DFT results

compound  case  method  remark  result
Mo(PF)F* dissociation to Mo(PF)* + F* at the (110) surface of molybdenum  -  optB88-vdW//rev-vdW-DF2  this method puts whole depositions too far uphill  reaction energy with each species adsorbed separately 0.32 eV
CNH₂* dissociation to CNH* + H* at the (101̄1) surface of ruthenium  -  optB88-vdW//rev-vdW-DF2  not checked against measurements  reaction energy with each species adsorbed separately -0.16 eV
OH-terminated amorphous SiO₂ (4.1 OH nm⁻²)  reaction O-H* + Ru(dmpd)2 → O-Ru(dmpd)* + Hdmpd (Ru(dmpd)2 = bis(2,4-dimethylpentadienyl)ruthenium) at a full inhibitor layer of acetic acid (bound by AcOH + OH* → C2H3O2* + H2O; 3.4 per nm²), less one molecule per cell,, cell footprint 1.45 nm²  HSE06-D3(BJ)//r²SCAN+rVV10  not checked against measurements; one patch of a glass that a learned potential made; the separated products may be too high; the slab has a lower form  net reaction energy with reactants and products at infinite separation 0.61 eV
reaction TiBr* → Ti* + Br* on Si-terminated TiSi(210) (axes b < c < a)  -  r²SCAN+rVV10//rev-vdW-DF2  this method puts whole depositions too far uphill  reaction energy with each species adsorbed separately 1.15 eV
H-covered Si(001)-2×1, with its top two layers of Ge  reaction H* + H* → H2(g) (recombinative desorption) at neighbouring atoms of two dimers in one row (Ge-H and Ge-H), cell cross-section 2.36 nm² parallel to the surface  HSE06-D3(BJ)//r²SCAN+rVV10  not checked against measurements  reaction energy to the separated products 1.74 eV; surface reaction energy excluding product desorption 1.71 eV; desorption energy of the gas-phase product 0.03 eV
Cl/Si(100)-(2×1) at one Cl per dimer atom  reaction PH2(tBu) → PH(tBu)* + H* (opening one of the surface's Si-Si bonds; PH2(tBu) = (tert-butyl)phosphine), cell footprint 1.18 nm²  ωB97M-V//r²SCAN+rVV10  not checked against measurements  adsorbed-product state energy with respect to the isolated reactants 0.24 eV
surface step HF* -> F* + H* on MnP-type RhSi (011), Si-terminated, in the b < a < c axis setting  -  optB88-vdW//rev-vdW-DF2  not checked against measurements  reaction energy with each species adsorbed separately -1.68 eV
the reaction CH3CHNCH3* → CH3CNCH3* + H* on Al/Ir-terminated IrAl(110)  -  r²SCAN+rVV10//rev-vdW-DF2  not checked against measurements  reaction energy with each species adsorbed separately -0.71 eV
the reaction CH3C(CH3)OH* → CH3C(CH2)OH* + H* on Rh(111)  -  optB88-vdW//rev-vdW-DF2  not checked against measurements  reaction energy with each species adsorbed separately -0.15 eV
OH-terminated amorphous HfO₂ (6.7 OH nm⁻²)  reaction O-[C3H9Si]* + Hf(MeCp)2Me(OMe) → O-Hf(MeCp)2(OMe)* + [C3H9Si]Me (Hf(MeCp)2Me(OMe) = methoxo(methyl)bis(methylcyclopentadienyl)hafnium) at a full inhibitor layer of (dimethylamino)trimethylsilane (bound by SiMe3(NMe2) + H* → SiC3H9* + C2H7N; 2.5 per nm²), cell footprint 1.19 nm²  HSE06-D3(BJ)//r²SCAN+rVV10  not checked against measurements; one patch of a glass that a learned potential made  adsorbed-product state energy with respect to the isolated reactants -0.53 eV; net reaction energy with reactants and products at infinite separation -0.48 eV
bare Ta(110)  reaction HfCl4 → HfCl2* + Cl* + Cl* (in which further bonds part too), 1.23 nm² cell  RPBE//r²SCAN+rVV10  not checked against measurements; other bonds change too  reaction energy from the separated reactants to the adsorbed products, with the surface annealed -1.41 eV
the reaction HCl* + O* → OH* + Cl* on Si-terminated CoSi2(111)  -  RPBE//rev-vdW-DF2  not checked against measurements  reaction energy with each species adsorbed separately -1.12 eV
Ti(NH₂)I₃* → TiI₃* + NH₂* on N/Ti-terminated TiN(100)  -  RPBE//rev-vdW-DF2  this method puts whole depositions too far uphill  reaction energy with each species adsorbed separately 1.24 eV
surface reaction AlH(CH₃)₂F* → AlH(CH₃)₂* + F* on the Al-terminated γ-TiAl(110) surface  -  rev-vdW-DF2  this method puts whole depositions too far uphill  reaction energy with each species adsorbed separately 0.27 eV
reaction Zn(dmap)* → Zn* + dmap* on Cu(111)  dmap: 1-dimethylamino-2-propoxide  RPBE//rev-vdW-DF2  this method puts whole depositions too far uphill  reaction energy with each species adsorbed separately 0.89 eV
OH-terminated amorphous Al₂O₃ (7.2 OH nm⁻²)  reaction [C2H3O2]* + Mo(MeCp)(CO)2(NO) → [C2H3O2]Mo(MeCp)(CO)(NO)* + CO (Mo(MeCp)(CO)2(NO) = dicarbonyl(methylcyclopentadienyl)(nitrosyl)molybdenum) at a full inhibitor layer of acetic acid (bound by AcOH + OH* → C2H3O2* + H2O; 5.4 per nm²), less one molecule per cell,, cell footprint 1.11 nm²  ωB97M-V//r²SCAN+rVV10  not checked against measurements; one patch of a glass that a learned potential made; the reference layer relaxed to a lower form; the slab has a lower form  adsorbed-product state energy with respect to the isolated reactants -0.04 eV; net reaction energy with reactants and products at infinite separation 0.22 eV
reaction CHC* → CH* + C* on Si-terminated hexagonal MoSi2(10-11)  -  optB88-vdW//rev-vdW-DF2  not checked against measurements  reaction energy with each species adsorbed separately 0.30 eV
amorphous Si3N4 with 4.3 NH2 and 4.3 NH per nm²  reaction BuNH2 → C4H11N* (in which the surface's N-Si bond parts; BuNH2 = butylamine), 1.16 nm² cell  optB88-vdW//r²SCAN+rVV10  not checked against measurements; its edge-sharing tetrahedra may be unusually reactive; one patch of a glass that a learned potential made; other bonds change too; the slab has a lower form  reaction energy from the separated reactants to the adsorbed products, with the surface annealed -1.52 eV
the reaction COH* → OH* + C* on Ni-terminated δ-Ni2Si(100) (axes b < a < c)  -  RPBE//rev-vdW-DF2  not checked against measurements  reaction energy with each species adsorbed separately -0.21 eV
surface reaction HI(ads) + O(ads) → OH(ads) + I(ads) on Si-terminated IrSi(011) (b < a < c setting)  -  r²SCAN+rVV10//rev-vdW-DF2  not checked against measurements  reaction energy with each species adsorbed separately -2.68 eV
the reaction SiI3OC(CH3)(CHC(CH3)(O))* → acac* + SiI3* on Ni/Si-terminated NiSi(111)  acac: acetylacetonate  RPBE//rev-vdW-DF2  not checked against measurements; a lower, chelated state may have been missed  reaction energy with each species adsorbed separately -1.13 eV
clean tungsten (110) surface  reaction HfI4 → HfI4* (between the inhibitors) at a full inhibitor layer of pyridine (bound by pyridine → C5H4N* + ½ H2; 4.7 per nm²), less one molecule per cell,, cell footprint 1.48 nm²  r²SCAN+rVV10  not checked against measurements; the inhibitors move aside, over an unknown barrier  adsorbed-product state energy with respect to the isolated reactants -2.53 eV
Al(C₂H₅)(acac)* decomposition to Al(C₂H₅)* and acac* over Al/Rh-terminated RhAl(110)  acac: acetylacetonate  RPBE//rev-vdW-DF2  this method puts whole depositions too far uphill  reaction energy with each species adsorbed separately 0.57 eV
CH₂CHOH* dissociation to CH₂COH* + H* at the (111) surface of nickel  -  optB88-vdW//rev-vdW-DF2  not checked against measurements  reaction energy with each species adsorbed separately -0.04 eV
OH_ads → H_ads + O_ads on O-precovered Ir(111), with 9.7 × 10^14 O atoms/cm² already on the surface  1.03 nm² of surface per periodic cell  RPBE//rev-vdW-DF2  not checked against measurements; the layer rearranges into a higher form than its reference, and a lower one may exist; the search may have missed a lower arrangement of the layer  reaction energy with each species adsorbed separately 1.11 eV
formation of CH₃* and Cl* from adsorbed CH₃Cl on (010)-oriented ScSi with Sc/Si surface termination (Miller indices for c < a < b)  -  optB88-vdW//rev-vdW-DF2  not checked against measurements; the program warned about an electronic state  reaction energy with each species adsorbed separately -2.75 eV
CH₃C + O → CH₂C + OH reaction with all species adsorbed on Pt(111)  -  optB88-vdW//rev-vdW-DF2  not checked against measurements  reaction energy with each species adsorbed separately 0.43 eV
Cu₂O(100) with 5.6 bridging OH/nm² (model of native copper oxide)  reaction O-H* + MoO2Br2 → O-MoO2Br* + HBr, cell footprint 1.43 nm²  r²SCAN+rVV10  not checked against measurements  adsorbed-product state energy with respect to the isolated reactants -1.05 eV; net reaction energy with reactants and products at infinite separation -0.57 eV; E_des of the gaseous product 0.48 eV
porous organosilicate glass (SiCOH) with two methyl groups to three Si (modelled as Si27C18O45H54)  reaction Si-CH3 + H2 → Si-H + CH4 of one molecule with one Si-CH3 bond, at one 1.84 Å bond picked for a low transition state, with the attacked Si bonded to 3 O and 1 C, and the leaving C to 3 H and 1 Si at angles of 110°, 111° and 111° to the bond  rev-vdW-DF2 on r²SCAN+rVV10 geometries  the same calculation in r2SCAN+rVV10 missed its lab check on reaction energies; the glass is a bond-switching model  ΔE_rxn (vs. free molecule + empty glass, by-product removed to the gas phase, negative = favourable) -0.07 eV
CHNH₂(a) → CNH₂(a) + H(a) on CoAl(110)-Al/Co  -  optB88-vdW//rev-vdW-DF2  not checked against measurements  reaction energy with each species adsorbed separately -0.97 eV
reaction Ru(Me-amd)2* + H* → Ru(Me-amd)* + HMe-amd* on Al-terminated RuAl(100)  HMe-amd: N,N'-dimethylacetamidine, Me-amd: N,N'-dimethylacetamidinate  optB88-vdW//rev-vdW-DF2  this method puts whole depositions too far uphill  reaction energy with each species adsorbed separately 0.60 eV
amorphous MoO₃ slab with a surface OH density of 4.1 per nm², modeling the native oxide on molybdenum  reaction O-H* + MoO2Br2 → O-MoOBr2(OH)*, cell footprint 1.46 nm²  rev-vdW-DF2//r²SCAN+rVV10  not checked against measurements; one patch of a glass that a learned potential made  adsorbed-product state energy with respect to the isolated reactants -0.52 eV